crystal & case & theory & remark & result \\
\hline
clean TiN(100) & reaction [CH3O3S]* + MoCl5 → Cl* + [CH3O3S]MoCl4* at a full inhibitor layer of methanesulfonic acid (bound by MeSO3H → CH3SO3* + ½ H2; 5.6 per nm²), less one molecule per cell,, 1.78 nm² cell & rev-vdW-DF2//r2SCAN+rVV10 & not checked against measurements; from a constrained structure, not a true saddle & transition-state energy (relative to the separated reactants) 2.92 eV \\
clean Cu(111) & reaction Ru(acac)3 → Ru(acac)2* + acac* (Ru(acac)3 = tris(acetylacetonato)ruthenium), 1.48 nm² cell & rev-vdW-DF2//r2SCAN+rVV10 & r2SCAN+rVV10 missed its lab check on barriers; the saddle may be that of another motion & transition-state energy (relative to the separated reactants) -0.09 eV \\
W(110), with half a layer of O in threefold hollows (2×1) & reaction MoO2Cl2 → MoOCl2* + O*, 1.13 nm² cell & optB88-vdW//r2SCAN+rVV10 & r2SCAN+rVV10 missed its lab check on barriers; a higher saddle may lie on the way; a structure isn't fully relaxed; the path was followed in a higher electronic state & transition-state energy (relative to the separated reactants) -1.86 eV \\
a-HfO2 (6.7 OH/nm²) & reaction O-H* + HfCpCl3 → O-HfCl3* + CpH (HfCpCl3 = trichloro(cyclopentadienyl)hafnium) at a full inhibitor layer of acetic acid (bound by AcOH + OH* → C2H3O2* + H2O; 6.7 per nm²), less one molecule per cell,, 1.19 nm² cell & r2SCAN+rVV10 & not checked against measurements; a lower path may exist; a surface atom is drawn up, over an unknown barrier; an unconfirmed saddle; one patch of a glass that a learned potential made; the top may be a constrained point on the way into the layer & transition-state energy (relative to the separated reactants) 0.79 eV; activation barrier (from the adsorbed state) 1.93 eV; shift of the transition-state energy by the inhibitor (inhibited less uninhibited surface, each at its best site) 2.03 eV \\
clean Ru(10-10) & reaction MoOCl4 → MoOCl3* + Cl*, 0.92 nm² cell & RPBE//r2SCAN+rVV10 & r2SCAN+rVV10 missed its lab check on barriers; its electronic state is in doubt; other bonds change too; r2SCAN+rVV10's magnetism here may be an artefact & transition-state energy (relative to the separated reactants) -3.50 eV \\
a-SiO2 (4.1 OH/nm²) & reaction [C8H18O3P]* + Ru(tmm)(CO)3 → [C8H18O3P]Ru(tmm)(CO)2* + CO (Ru(tmm)(CO)3 = tricarbonyl(trimethylenemethane)ruthenium) at a full inhibitor layer of octylphosphonic acid (bound by OctPO3H2 + OH* → PC8H18O3* + H2O; 4.1 per nm²), 1.45 nm² cell & rev-vdW-DF2//r2SCAN+rVV10 & not checked against measurements; from a constrained structure, not a true saddle; one patch of a glass that a learned potential made; the slab has a lower form & transition-state energy (relative to the separated reactants) 4.00 eV; activation barrier (from the adsorbed state) 4.50 eV \\